Calculated properties

Crystal & Symmetry & System & Method & Remark & Result \\
\hline
a-InGaZnO (In:Ga:Zn = 1:1:4) & - & O atom (bonded to 1 In, 1 Ga and 1 Zn; 3.00 Å from the defect) at an O vacancy (charge +2; the missing O was bonded to 1 Ga and 3 Zn; nearest metals Ga at 1.8 Å, Zn at 2.0 Å, Zn at 2.3 Å, Zn at 2.5 Å and Ga at 2.9 Å) & HSE06 on r2SCAN geometries & such values missed their lab check; a learned potential made the glass & quadrupole coupling C_Q of ¹⁷O 3.87 MHz \\
interfacial O-vacancy–NH complex at the amorphous SiO₂/β-Ga₂O₃(2̄01) interface & - & 1.0 Å from interface 1 on the β-Ga₂O₃ side & r2SCAN & one site in one model; not checked against measurements & passivation reaction energy (negative if exothermic) exchanging atoms with N2 molecules and H2 molecules (Fermi level at mid-gap of β-Ga2O3) -2.19 eV; passivation reaction energy (negative if exothermic) from NH3, releasing H2 (Fermi level at mid-gap of β-Ga2O3) -1.20 eV \\
orthorhombic TiSi₂ & #70 & Rh diffusion by exchange with a vacancy, initial configuration Rh on Si site plus V(Si), ground-state pair has Rh shifted to the Ti site, cell axes ordered a < b < c & RPBE on r2SCAN geometries & the same calculation in r2SCAN missed its lab check & activation energy of diffusion at a fixed vacancy concentration 0.21 eV \\
monoclinic ZrO2 & P21/c & Si on Zr's site next to interstitial F, charge -1, C1 symmetry, local vibrational mode: the 4th highest of 4 & r2SCAN & its lab check passed, but had no case like this & isotope shift of the harmonic wavenumber (³⁰Si in place of ²⁸Si at the defect's Si) -4.4 cm-1; isotope shift of the harmonic wavenumber (¹⁸O in place of ¹⁶O at an O 1.62 Å from the defect's Si) -32.1 cm-1 \\
Fe ad-cluster of 6 atoms on Rh(111) & - & lowest total energy among the structures sampled, no cluster-surface reaction & RPBE & the same calculation in r2SCAN+rVV10 missed its lab check & binding energy per atom against isolated adatoms (positive if bound) 0.27 eV; energy to detach one atom as an isolated adatom 0.36 eV; energy per atom relative to the bulk metal 0.43 eV; binding energy per atom against free atoms (positive if bound) 3.83 eV; energy to split into adsorbed clusters of 4 and 2 atoms 0.64 eV; energy to split into adsorbed clusters of 3 and 3 atoms 0.60 eV \\
MgO & - & Rh dopant on a Mg site, charge-state-specific ground-state geometry & HSE06 & the supercell may bias an open shell's anisotropy; not checked against measurements & change in formation energy at a hydrostatic volume change of -1.5% (charge -1, Fermi level at the valence band top) 143 meV; change in formation energy at a hydrostatic volume change of +1.5% (charge -1, Fermi level at the valence band top) -138 meV; change in formation energy at -2% biaxial strain in the (001) plane in the most favourable orientation (charge -1, Fermi level at the valence band top) 220 meV; change in formation energy at +2% biaxial strain in the (001) plane in the most favourable orientation (charge -1, Fermi level at the valence band top) -268 meV; change in formation energy at -1% strain under uniaxial stress along [110] in the most favourable orientation (charge -1, Fermi level at the valence band top) 27 meV; change in formation energy at +1% strain under uniaxial stress along [110] in the most favourable orientation (charge -1, Fermi level at the valence band top) -107 meV \\
amorphous Ga-Zn oxide (Ga:Zn = 2:1) & - & Ga atom (bonded to 4 O; 2.56 Å from the defect) at interstitial H (charge +1; as a hydroxyl; nearest metals Ga at 2.5 Å, Ga at 2.6 Å, Ga at 2.7 Å, Zn at 2.9 Å and Ga at 2.9 Å) & LAK on r2SCAN geometries & such values missed their lab check; a learned potential made the glass; includes a lasting rearrangement of the glass & quadrupole coupling C_Q of ⁷¹Ga 19.2 MHz \\
surface reaction HCOOH_ads → HCOO_ads + H_ads on Ir(111) with 7.8 × 10¹⁴ cm⁻² of preadsorbed CO & - & cell cross-section 1.03 nm^2 & r2SCAN+rVV10//rev-vdW-DF2 & the same calculation in rev-vdW-DF2 missed its lab check on clean surfaces' barriers; the layer rearranges into a higher form than its reference, and a lower one may exist; any barrier to entering the layer is left out & energy of the transition state relative to the gas-phase reactant -0.31 eV \\
vapor-phase ligand metathesis of RuF₅ with Al(C₂H₅)₃ giving Ru(C₂H₅)F₄ and Al(C₂H₅)₂F & - & - & ωB97X-D3(BJ) & - & Ru-C distance (new bond in the first product) 2.05 Å; Ru-C Mayer bond order (new bond in the first product) 0.97; Hirshfeld charge on the Ru in the first product 0.87 e; Al-F distance (new bond in the second product) 1.67 Å; Al-F Mayer bond order (new bond in the second product) 1.06; Hirshfeld charge on the Al in the second product 0.63 e \\
YAG (Y3Al5O12) & Ia-3d & Ca on Al's site, on the 16a site with 6 O neighbours at a mean 1.92 Å, in the growth that favours it most, with chemical potentials relative to the elements of -5.31 eV for Ca and -6.85 eV for Al & r2SCAN with HSE06 band edges & not converged with the cell's size; not checked against measurements & formation energy with Fermi level at valence band top (charge +1) 2.29 eV; formation energy with Fermi level at valence band top (charge -1) 3.87 eV; formation energy with Fermi level in mid gap 0.74 eV \\
bare Al(111) & - & ordered monolayer of the sulfonic acid C10H5F17O3S (R-SO3H → RSO3* + ½ H2, R = 1H,1H,2H,2H-perfluorodecyl), 2.9 molecules per nm², 1 per cell & r2SCAN+rVV10 on rev-vdW-DF2 geometries & not checked against measurements & work function of the uncoated surface 4.13 eV \\
unpassivated (110) face of rutile-structured SnO₂ & - & ordered monolayer of the thiol C10H5F17S (R-SH → RS* + H*, R = 1H,1H,2H,2H-perfluorodecyl, H* on a surface anion), areal density 3.11 nm⁻², 2-molecule supercell & rev-vdW-DF2 & this kind of calculation missed its lab check; sensitive to the slab's thickness & monolayer thickness (from the uncoated surface's top atom to the molecules', not counting H) 12.3 Å \\
InGaZnO₄ in a low-density amorphous state at 5.53 g/cm³ & - & In atom (neighbours O at 2.10, 2.15, 2.26 and 2.49 Å; H at 2.44 Å; nearest metal Zn at 2.72 Å; 2.27 Å from the defect) with the most spin in its sphere at an O vacancy holding one H (charge 0; as H on metal; the missing O was bonded to 1 In, 1 Ga and 1 Zn; nearest metals Ga at 1.7 Å, Zn at 2.2 Å, In at 2.3 Å, Ga at 2.8 Å and Ga at 3.3 Å) & HSE06 on r2SCAN geometries & a learned potential made the glass; it may ionize in a larger cell; this form is never the stable one in HSE06 & net s spin on the atom (in its PAW sphere) 0.260 electrons; net p spin on the atom (in its PAW sphere) 0.053 electrons; net d spin on the atom (in its PAW sphere) 0.002 electrons \\
α-cristobalite SiO₂(101) with a single-silanol density of 4.9 nm⁻² & - & reaction O-Ge(OEt)3* + Te(SiMe3)2 → O-Ge(OEt)2(Te(SiMe3))* + SiMe3(OEt) (ligand swap with a co-reactant; following O-H* + Ge(OEt)4 → O-Ge(OEt)3* + EtOH; the grafted Ge is bonded to one O of the surface), slab area 1.63 nm² per cell & HSE06-D3(BJ)//r2SCAN+rVV10 & not checked against measurements & activation barrier (from the adsorbed state) 1.55 eV; transition-state energy (relative to the separated reactants) 0.76 eV; reverse barrier (from the adsorbed products) 2.24 eV; overall barrier (largest rise from any state to a later one, desorption included) 1.55 eV \\
vacancy-compensated, anion-doped Pca2₁ Hf₀.₅Zr₀.₅O₂ with C on 3.12% of anion sites and 3.12% of O sites empty & - & fully relaxed (zero stress), one Hf₁₆Zr₁₆C₂O₆₀ SQS realization, single ferroelectric domain, Voigt axes 1 ∥ long lattice vector and 3 ∥ P counted from fluorite & r2SCAN+rVV10 & not checked against measurements & piezoelectric constant e33 -0.80 C/m²; piezoelectric constant e31 -0.88 C/m²; piezoelectric constant e32 -1.12 C/m²; piezoelectric constant e15 -0.03 C/m²; piezoelectric constant e24 0.85 C/m² \\
amorphous InGaO_x (In/Ga = 1/1) & - & O atom (bonded to 2 In and 2 Ga at 1.88 to 2.26 Å), defect-free, melt-quenched sample 8 & HSE06 on r2SCAN geometries & such values missed their lab check; a learned potential made the glass & quadrupole coupling C_Q of ¹⁷O 2.29 MHz \\
fluorinated monoclinic HfO₂(1̄11) at a coverage of 18.3 F nm⁻² & - & one impact of a neutral 25 eV Kr atom, polar angle 0°, aim 0.1 Å from highest Hf, trajectory clearing F at 1.8 Å above the top by 0.54 Å and Hf at the top by 0.10 Å, T_slab = 0 K, at F_max on the projectile & PBEsol on r2SCAN geometries & not checked against measurements; one trajectory, not a mean & potential energy (relative to the slab at rest and the projectile far away) 6.28 eV \\
non-crystalline Ga₂O₃ & - & O atom (neighbours Ga at 1.85 Å (which has 4 O), Ga at 1.87 Å (4 O), Ga at 1.95 Å (5 O); 3.12 Å from the defect) at an O vacancy (charge 0; the missing O was bonded to 3 Ga; nearest metals Ga at 1.6 Å, Ga at 1.7 Å, Ga at 1.8 Å, Ga at 3.2 Å and Ga at 3.4 Å) & HSE06 on r2SCAN geometries & such values missed their lab check; a learned potential made the glass & quadrupole coupling C_Q of ¹⁷O 6.38 MHz; field-gradient asymmetry η 0.33 \\
non-crystalline In₂O₃ & - & O atom (neighbours In at 2.09 Å (which has 5 O), In at 2.18 Å (6 O), In at 2.22 Å (6 O), In at 2.27 Å (6 O)), pristine structure from quench run 7, 1 eV line broadening, absolute energy scale set by the measured peak of ZnO & r2SCAN with a full core hole & such values missed their lab check; a learned potential made the glass & onset of the O K-edge absorption (where the cross-section reaches 0.25 Mb) 531.75 eV; centroid of the O K-edge absorption (over 528 to 548 eV) 537.88 eV; peak energy of the O K-edge absorption (1st of 3 peaks) 533.4 eV; peak energy of the O K-edge absorption (2nd of 3 peaks) 536.9 eV; peak energy of the O K-edge absorption (3rd of 3 peaks) 538.5 eV \\
slab model of the orthorhombic Pca21 ZrO₂ (111) surface (free-standing, 6 cation layers) & - & polar axis c, with 1 × (OH⁻ added on the positive face and H⁺ added on the negative face), doped with 1 Ti for Zr per 46 Å² cell, dopants in the outermost cation layer at the polarization's negative face & r2SCAN on r2SCAN+rVV10 geometries & not checked against measurements; sensitive to the arrangement of H & change on doping in the vacuum-level step (polarization's positive face minus polarization's negative face) -0.12 eV \\
F⁻-mediated splitting of Si(GeH₃)(OH)F-GeH₃ (SiGe model cluster) at its Si–Ge bond under aqueous conditions & - & extra explicit waters: 3, etchant: 1 M, mechanism: associative & LC-ωPBE-D3(BJ)/SMD//B3LYP-D4 & this method missed its lab check & Gibbs energy of the reactant complex relative to the separated reactants (25 °C) 21.0 kJ/mol; Gibbs energy of the first intermediate relative to the separated reactants (adduct, 25 °C) 9.9 kJ/mol; Gibbs energy of the second transition state relative to the separated reactants (Si-Ge breaks, 25 °C) 54.3 kJ/mol; Gibbs energy of the second intermediate relative to the separated reactants (with the bond broken and a new group on the center, 25 °C) 37.8 kJ/mol; Gibbs energy of the third transition state relative to the separated reactants (H transfer, 25 °C) 36.3 kJ/mol; Gibbs energy of the product complex relative to the separated reactants (25 °C) -79.8 kJ/mol \\
rocksalt-structured GaN with substitutional Cr at a cation fraction of 8.33% & - & fully relaxed, single Ga₄₄Cr₄N₄₈ SQS & LDA & not checked against measurements; an electronic state is unsure & lattice constant a 4.177 Å \\
thermal ALD of HfSi on Si-terminated HfSi(210) (axes b < c < a) from Hf(N(CH3)2)3Cp, then SiH3CH3 & - & doses: 10 Pa for 2 s then 100 Pa for 10 s, with 5 s purges & a mean-field microkinetic model on rev-vdW-DF2 (worse than guessing on published processes) & this model missed its lab check; the model has no sink for the precursor's carbon, so any that stays limits growth; no growth of HfSi, with solid SiC favoured; that may be false, as this functional puts deposition too far uphill & net Hf growth per cycle (400 °C) 0.00 atoms/nm²; net Si growth per cycle (400 °C) 0.00 atoms/nm² \\
5-atom Nb cluster on TiN(111) terminated by a complete O layer at the positions of the next N layer & - & lowest total energy among the structures sampled, no cluster-surface reaction & r2SCAN+rVV10 & this method missed its lab check; a larger cell may hold a lower, longer shape; an idealized termination & binding energy per atom against isolated adatoms (positive if bound) -0.09 eV; energy per atom relative to the bulk metal 1.90 eV; binding energy per atom against free atoms (positive if bound) 4.86 eV \\
cubic Sc₂O₃ & - & Sc vacancy, Sc site with O coordination number 6 and average bond distance 2.12 Å, supercell moment 0 μB for charge +1, 1 μB for charge 0 & HISS & the spin is unsure; may be a broken-symmetry spin state; such values missed their lab check & vertical emission energy if radiative (electron capture at charge +1) 3.72 eV; vertical photoionization energy (electron release from charge 0) 6.52 eV; vertical emission energy if radiative (hole capture at charge 0) 0.14 eV; vertical photoionization energy (hole release from charge +1) 2.93 eV \\
TiCl adsorbed on Al-terminated Al₃Ti(110) precovered with 10.7 C per nm² & - & cell cross-section 1.4 nm^2 & optB88-vdW//rev-vdW-DF2 & the same calculation in rev-vdW-DF2 missed its lab check on clean surfaces; the surface itself rearranges; an adsorbed state may be short-lived; the layer has a lower arrangement that the search missed; may include a further rebuilding of the surface & formation energy (against Ti(s), HCl(g) and H2(g)) -3.86 eV \\
Si₃H₈* dissociation into SiH₃SiHSiH₃* and H* on Si-terminated NbSi₂(101̄2) with 6.5 preadsorbed Br atoms per nm² & - & cell cross-section 1.53 nm^2 & rev-vdW-DF2 & this method missed its lab check on clean surfaces' barriers; the surface itself rearranges; the layer rearranges into a higher form than its reference, and a lower one may exist; the barrier may be far too high, as the top wasn't joined to the reactant; getting through the layer probably has a higher barrier; no saddle, as the path falls straight to the products & energy of the proposed path's top relative to the gas-phase reactant 0.52 eV \\
cyclic C(CH₂CH₃)CH₂CH₂CH₂CH₂ adsorbed on Al-terminated Ni₂Al₃(101̄1) & - & - & RPBE//rev-vdW-DF2 & the same calculation in rev-vdW-DF2 missed its lab check & formation energy (against CH4(g) and H2(g)) 6.29 eV \\
rearranged form of bare β-Si3N4(0001) & - & one impact of a neutral 25 eV Ar atom, incident along the normal, on a line that passes 0.67 Å from N 0.5 Å below the top and 1.64 Å from Si 0.9 Å below the top, slab at 0 K, depths below the host's highest atom, negative above it & r2SCAN molecular dynamics & one trajectory, not a mean & kinetic energy of the projectile (at 1.2 fs) 25.00 eV; kinetic energy of the projectile (at 7.1 fs) 24.76 eV; kinetic energy of the projectile (at 13.1 fs) 22.85 eV; kinetic energy of the projectile (at 19.7 fs) 15.03 eV; kinetic energy of the projectile (at 21.2 fs) 12.85 eV; kinetic energy of the projectile (at 29.4 fs) 6.69 eV \\
rock-salt PbS & - & Se dopant on a S site & DD-RSH-CAM & this method missed its lab check & only stable charge 0.00 e \\
GaSb & - & Na dopant on a Ga site, 1×10²⁰ cm⁻³ defects in the -2 charge state, Na displaced on relaxation into an interstitial–vacancy-like pair, without phonon–carrier scattering & r2SCAN + T-matrix and Boltzmann transport & this method missed its lab check on dopants that give free carriers; the defect's scattering is probably a little low & lattice thermal conductivity at 300 K (free paths limited by boundaries to 20 nm) 2.76 W/(m K); lattice thermal conductivity at 300 K (free paths limited by boundaries to 100 nm) 4.55 W/(m K); lattice thermal conductivity at 300 K (free paths limited by boundaries to 1000 nm) 7.43 W/(m K) \\
Zn2SnO4 (P4122) with W on 12.5% of the Sn sites (1.5×10²¹ cm⁻³) & - & periodic array of neutral dopants, at the undoped r2SCAN lattice, no spin-orbit coupling & r2SCAN & not checked against measurements; dopant states pin the Fermi level, so the carrier count is an estimate & mean energy of the third-lowest majority-spin W d level in the conduction band (above the valence band edge) 3.53 eV; bottom of the third-lowest majority-spin W d level in the conduction band (above the valence band edge) 3.49 eV; top of the third-lowest majority-spin W d level in the conduction band (above the valence band edge) 3.68 eV; filling of the third-lowest majority-spin W d level in the conduction band 0.0 %; share on W of the third-lowest majority-spin W d level in the conduction band 72 % \\